A H interstitial defect adjacent to a C substitutional on O (H_i–C_O) in α-quartz silica (P3221, trigonal) (M_tot = 0 μ_B at q = +1, M_tot = 1 μ_B at q = 0) was studied in r2SCAN meta-GGA (remark: such barriers missed their lab check, and real ones can be far lower), where its classical hole capture barrier at charge 0 from the configuration coordinate diagram equals 0.01 eV and its Marcus-theory energy barrier to hole capture, initial charge 0 equals 0.01 eV. Within DD-r2SCAN, the Hf vacancy (VHf) in baddeleyite-type hafnium oxide (M_tot = 1 μ_B at q = -1, M_tot = 0 μ_B at q = -2, metastable state at q = -1) (remark: one charge is never the lowest (negative U); such barriers missed their lab check, and real ones can be far lower) is found to have a classical electron capture barrier at charge -1 from the configuration coordinate diagram of 1.44 eV and a nonradiative electron capture barrier in the Marcus approximation, charge state -1 before capture of 0.95 eV. Within HISS, a W substitutional on Zr (WZr) in monoclinic zirconia (M_tot = 0 μ_B at q = +2, M_tot = 1 μ_B at q = +1) (remark: the host also self-traps holes; such barriers missed their lab check, and real ones can be far lower) is found to have a classical hole capture barrier at charge +1 from the configuration coordinate diagram of 1.58 eV and a Marcus-theory energy barrier to hole capture, initial charge +1 of 1.31 eV. Substitutional Re (ReSi) in silicon (M_tot = 2 μ_B at q = +1, M_tot = 1 μ_B at q = 0) was studied in HISS (remark: such barriers missed their lab check, and real ones can be far lower), where its classical hole capture barrier at charge 0 from the configuration coordinate diagram equals 0.13 eV and its Marcus-theory energy barrier to hole capture, initial charge 0 equals 0.11 eV. Within HSE06 hybrid DFT, a Zn substitutional on Si (ZnSi) in beta-silicon nitride (M_tot = 1 μ_B at q = -1, M_tot = 0 μ_B at q = -2) (remark: from an extrapolated curve; such barriers missed their lab check, and real ones can be far lower) is found to have a classical hole capture barrier at charge -2 from the configuration coordinate diagram of 0.26 eV. A silicon–carbon divacancy (VSi–VC) in 4H-silicon carbide (at the h site of Si and the k site of C, spin moment 1 μB in charge state +1 and 2 μB in charge state 0) was studied in HISS (remark: the spin is unsure; may be a broken-symmetry spin state; such barriers missed their lab check, and real ones can be far lower), where its classical hole capture barrier at charge 0 from the configuration coordinate diagram equals 1.38 eV and its Marcus-theory energy barrier to hole capture, initial charge 0 equals 1.36 eV. Within DD-r2SCAN, an Au substitutional on Ga (AuGa) in gallium nitride (M_tot = 1 μ_B at q = -1, M_tot = 0 μ_B at q = -2) (remark: from an extrapolated curve; such barriers missed their lab check, and real ones can be far lower) is found to have a classical hole capture barrier at charge -2 from the configuration coordinate diagram of 2.31 eV. Within HSE06 hybrid DFT, a N interstitial defect (N_i) in β-gallium oxide (M_tot = 1 μ_B at q = 0, M_tot = 0 μ_B at q = -1, metastable state at q = 0) (remark: the carrier changes its orbital on the way; the host also self-traps holes; from an extrapolated curve; such barriers missed their lab check, and real ones can be far lower) is found to have a classical hole capture barrier at charge -1 from the configuration coordinate diagram of 0.27 eV.